| crystal | symmetry | case | functional | result |
|---|---|---|---|---|
| Sn5Te6 | R-3m | - | DFT (r2SCAN) | temperature coefficient of resistance (TCR) at room temperature 0.34 % per K; specific electrical resistance at 77 K 25 micro-ohm cm; lowest 8 nm nanowire resistivity among the three axes at room temperature 130 micro-ohm cm; current-weighted average electron MFP ⟨ℓ⟩ at room temperature 3.9 nm; Drude lifetime τD at room temperature 6.9 fs; electronic contribution to the thermal conductivity at room temperature (Wiedemann–Franz law) 6.7 W m⁻¹ K⁻¹ |
| LaScS3 | Pnma | at 300 K | DFT (r2SCAN) | 50% thermal conductivity accumulation frequency 46 cm^-1; 90% thermal conductivity accumulation frequency 211 cm^-1 |
| delta-gallium selenide | P63mc | at 300 kelvin | r²SCAN+rVV10 | median group velocity vg of the heat carriers in the direction of maximum thermal conductivity 1.7 km/s; median phonon scattering time for heat-carrying modes in the direction of best heat conduction 47 ps |
| Au2BaSSe3Si | P1 | conduction-band electrons | HSE06 + spin-orbit coupling | peak thermoelectric power factor per relaxation time at room temperature for a thermopower magnitude of 100 μV/K or more 2.3 ×10¹⁰ W/(m K² s); peak thermoelectric power factor per relaxation time at 600 K for a thermopower magnitude of 100 μV/K or more 7.9 ×10¹⁰ W/(m K² s); peak thermoelectric power factor per relaxation time at 900 K for a thermopower magnitude of 100 μV/K or more 20 ×10¹⁰ W/(m K² s) |